Calculated properties

Q: What does an optimally tuned hybrid (PBE-based, with a spin-orbit correction) give for Sr₃Ge₇Si₅O₂₇ (P1)?
A: The calculated E_g,dir − E_g,fund (OT hybrid functional) is 0.00 eV.

Task: estimate the r2SCAN+rVV10 result for PbCdI₄ (Pnma).
Answer: E_f -0.7 eV/atom